DFT results

* GaAs subjected to +0.26% strain with Si impurities at a density of 1×10¹³ cm⁻³: VASP (r²SCAN) E$_{b}$ 26.2 meV, r$_{rms}$ 3.79 nm, T$_{freeze}$-out 33.7 K
* InP with 1.5×10¹³ cm⁻³ Si at +0.6% strain: VASP (PBEsol) E$_{b}$ 56.6 meV, T$_{freeze}$-out 66.1 K
* InP with 1.2×10¹⁵ cm⁻³ Cd at +0.52% strain: effective-mass theory with HSE06 parameters and dopant level E$_{b}$ 40.4 meV, r$_{rms}$ 2.52 nm
* Si with 4×10¹⁴ cm⁻³ B at +0.6% strain: VASP (PBEsol) E$_{b}$ 32.9 meV, r$_{rms}$ 3.15 nm, T$_{freeze}$-out 58.8 K